{"compound": "H₆LiTa₂", "space_group": "R-3m, rhombohedral", "method": "r²SCAN", "crystallographic density D_x [g/cm3]": 9.09, "ΔE vs. competing phases [meV/atom]": -4, "atomisation energy per atom [eV atom⁻¹]": 3.72, "N(E_F) [per eV per atom]": 0.27}